First-principles data

formula & space group & system & experiment & method & result \\
\hline
MgY$_2$ZrN$_4$ & I$\bar{4}$2m & on the lattice of MgIn2ZrN4 & - & DFT-PBEsol & lowest zone-center optical phonon frequency (negative if imaginary) 170.0 1/cm; one-third of the trace of the high-frequency dielectric tensor 6.741; mean long-wavelength refractive index 2.596; optical anisotropy Δn (n$_e$ − n$_o$) 0.064 \\
CrP2 & P63/mmc & - & - & SOGGA11 & lowest zone-center optical phonon frequency (negative if imaginary) 108.0 1/cm \\
Cu$_2$GeS$_3$ & Imm2 & -1.2% uniaxial strain along [001] & - & DFT-PBEsol & lowest zone-center optical phonon frequency (negative if imaginary) 67.23 1/cm \\
ScAgS$_2$ & P3m1 & - & - & DFT-PBEsol & lowest zone-center optical phonon frequency (negative if imaginary) 60.81 1/cm; one-third of the trace of the high-frequency dielectric tensor 8.895; mean long-wavelength refractive index 2.982 \\
Cs5K3S2Se2 & Cm & -2.4% uniaxial strain along [100] & - & DFT (r2SCAN) & lowest zone-center optical phonon frequency (negative if imaginary) 31.92 1/cm; one-third of the trace of the high-frequency dielectric tensor 3.219; mean long-wavelength refractive index 1.794 \\
ordered NbAs$_{0.125}$P$_{0.875}$ & Cmm2 & +0.8% biaxial strain in the (010) plane & - & DFT-PBEsol & lowest zone-center optical phonon frequency (negative if imaginary) 89.52 1/cm \\
NbSbP₂O₁₀ & P4mm & - & - & DFT-PBEsol & lowest zone-center optical phonon frequency (negative if imaginary) -80.64 1/cm; one-third of the trace of the high-frequency dielectric tensor 4.083; mean long-wavelength refractive index 2.021; optical anisotropy Δn (n$_e$ − n$_o$) 0.004 \\
hexagonal WC & P-6m2 & +2.4% uniaxial strain along [0001] & - & DFT-PBEsol & lowest zone-center optical phonon frequency (negative if imaginary) 539.9 1/cm \\
Cu2ZnSiSSe3 & Cm & +1.6% biaxial strain in the (001) plane & - & PBE0 & lowest zone-center optical phonon frequency (negative if imaginary) 68.73 1/cm \\
SrMg$_2$H$_6$ & P4/mmm & at 4 GPa & - & MACE-MPA-0 (machine-learned potential) & lowest zone-center optical phonon frequency (negative if imaginary) 158.1 1/cm \\
Al$_2$HfN$_2$ & R$\bar{3}$m & - & - & r2SCAN+D3(BJ) & lowest zone-center optical phonon frequency (negative if imaginary) 187.2 1/cm \\
Ti8Mo2CoNi & I4/mmm & - & - & EAM (force field) & lowest zone-center optical phonon frequency (negative if imaginary) 78.00 1/cm \\
ScV2N & Cmmm & - & - & DFT-PBEsol & lowest zone-center optical phonon frequency (negative if imaginary) 199.4 1/cm \\
Na3Ca3P2Sb & P-62m & - & - & PET-OMat-S (machine-learned potential) & lowest zone-center optical phonon frequency (negative if imaginary) 93.93 1/cm \\
PtCu$_3$ & R$\bar{3}$m & on the lattice of PtNi3 & - & EAM (force field) & lowest zone-center optical phonon frequency (negative if imaginary) 63.06 1/cm \\
CuHf$_2$P$_3$ & P$\bar{4}$m2 & - & - & DFT-PBEsol & lowest zone-center optical phonon frequency (negative if imaginary) 61.36 1/cm \\
MgSc$_2$SiN$_4$ & I$\bar{4}$2m & - & - & DFT-PBEsol & lowest zone-center optical phonon frequency (negative if imaginary) 247.7 1/cm; one-third of the trace of the high-frequency dielectric tensor 5.901; mean long-wavelength refractive index 2.429; optical anisotropy Δn (n$_e$ − n$_o$) 0.030 \\
HfTa2N & P4/nmm & - & - & MACE-MPA-0 (machine-learned potential) & lowest zone-center optical phonon frequency (negative if imaginary) 59.10 1/cm \\
CaThF6 & Fm-3m & - & - & hybrid DFT (HSE06) & lowest zone-center optical phonon frequency (negative if imaginary) 32.83 1/cm \\
wurtzite BeO & P6$_3$mc & at 2 GPa & BeO (P63mc) at ambient pressure: thermal conductivity = 220 W/(m K); BeO (bromellite, P63mc) at ambient pressure: thermal conductivity = 370 W/(m K) (in the basal plane); BeO (wurtzite, P63mc) at ambient pressure: thermal conductivity = 250 W/(m K) (ceramic) & DFT-PBEsol & lowest zone-center optical phonon frequency (negative if imaginary) 323.9 1/cm; lattice thermal conductivity at 300 K, averaged over x, y and z 386.7 W/mK; κ$_L$ perpendicular to c at 300 K 387.3 W/mK; c-axis lattice thermal conductivity at 300 K 385.6 W/mK; isotropic average of the lattice thermal conductivity tensor at 300 K in the absence of isotopic disorder 394.9 W/mK \\
ordered SnSi$_{1.5}$Ge$_{0.5}$C$_2$ & P3m1 & +0.5% uniaxial strain along [11-20] & - & DFT (r2SCAN) & lowest zone-center optical phonon frequency (negative if imaginary) 72.91 1/cm \\
YLaInSn & F$\bar{4}$3m & - & - & hybrid DFT (HSE06) & lowest zone-center optical phonon frequency (negative if imaginary) 91.36 1/cm \\
TiPtCu2 & P4/mmm & - & - & hybrid DFT (HSE06) & lowest zone-center optical phonon frequency (negative if imaginary) 102.5 1/cm \\
Ti3Zn2Al & Cmmm & - & - & DFT-PBEsol & lowest zone-center optical phonon frequency (negative if imaginary) 132.3 1/cm \\